crystal	symmetry	system	functional	remark	isotropic hyperfine parameter a for ²⁷Al [MHz]	b(²⁷Al) = (A$_∥$ − A$_{iso}$)/2 [MHz]
wurtzite AlN	P63mc	Ga on Al's site next to Zn on Al's site, charge +1, spin 1, about Cs symmetry, nucleus: Al with 4 N at 1.87 to 1.91 Å, 1.91 Å from the atom with the most spin, mean of 2 alike	DFT-HSE06	the isotropic part lacks core polarization	-11.6	0.59
α-Al2O3	R-3c	interstitial Ru, charge 0, spin 1, about S6 symmetry, nucleus: Al with 6 O at 1.84 to 2.13 Å and 1 Ru at 2.20 Å, 2.2 Å from the atom with the most spin, mean of 2 alike	DD-PBE0 on HSE06 geometries	the ground state is unsure; the isotropic part lacks core polarization	-27.4	0.78